First-principles data

PBEsol run on GaAl2Zn3Au3Ti3 in P-1 finished: longitudinal speed of sound in a polycrystal = 4.812 km/s, transverse speed of sound in a polycrystal = 2.584 km/s, elastic Debye temperature = 345.7 K
PBEsol run on Mn5Si in P4/mmm finished: energy of formation = -0.18 eV per atom
HSE06 run on In2Co(100) surface in Fddd, 5.2 Å thick layer finished: calculated band gap = 0.00 eV
PBEsol+DMFT run on Co4RhIr3(11-20) surface in R3m, 4.0 Å thick layer finished: calculated band gap = 0.00 eV
DD-r2SCANH run on La2Cs2SSe3 in P3m1 finished: calculated widest gap near the Fermi level = 3.705 eV, calculated gap between filled and empty levels = 3.705 eV
TM run on InLaSr2Te4 in P2/m, neutral In antisite on the Te site (next to 2 In, 1 La and 3 Sr), 32-atom host supercell, chemical potentials taken from the elemental phases (remark: doubtful: it includes the strain energy of another functional's geometry) finished: defect formation energy = 3.49 eV
HISS run on CrScSr3O6 in R-3c, Ba substituting for Sr, doped with 8.33% barium (remark: not the ground state) finished: calculated widest gap near the Fermi level = 5.184 eV, calculated gap between filled and empty levels = 5.184 eV, net spin moment of the cell = 12 μB, largest spin moment on one atom = 2.588 μB
PBEsol run on Nb2Ti3CN4 in I4mm, neutral Ti antisite on the Nb site (next to 1 C and 5 N), 50 atoms per supercell finished: density of states within about 0.4 eV of the Fermi level = 0.398 states/eV per atom